DFT results

When the (110) surface of InSb (F-43m) is measured, the electron affinity is 4.59 eV (single crystal, (110) face, photoelectric threshold minus gap). DFT-PBEsol predicts that the (1 1 0) surface plane of InSb-I (9.4 Å film) has a CBM depth below vacuum of 3.9 eV.

DFT-PBEsol predicts that the (010) surface of SnSiO4 (space group Pc) (5.3 Å film) has a CBM depth below vacuum of 5.6 eV.

DFT-PBEsol predicts that the (100) surface of SbGa2P2As (space group Imm2) (7.8 Å film) has a CBM depth below vacuum of 4.8 eV.

DFT-PBEsol gives the (10-10) surface of AlVC2 (space group P63mc) (14.3 Å film) a CBM depth below vacuum of 5.2 eV.